Simulation summary

Zn₅Ga₇ in C2/m / r2SCAN meta-GGA / E_f: 0.11 eV/atom
Ra₂MgUO₆ in Fm3̄m / r2SCAN meta-GGA / E_f: -3.24 eV/atom
Ag2Ga2GeO6 in C2/m / r2SCAN meta-GGA / E_f: -1.48 eV/atom
TlLa₂ScO₆ in P2₁/c / r2SCAN meta-GGA / E_f: -3.02 eV/atom